cementite-type triiron boride by r2SCAN => compression modulus 210 GPa
Y$_{6}$C$_{2}$N in #12 by r2SCAN+rVV10 => mean atomic volume 22.1 Å³ per atom
KNa2BaFeTi3Si4O18 in P1, neutral Ti vacancy by r2SCAN+U => M$_{tot}$(with vacancy) − M$_{tot}$(pristine) 2 μ_B
spinel zinc ferrite in #227 by HSE06 => theoretical electronic band gap 2.42 eV; vs expt.: band gap = 1.9 eV (spinel)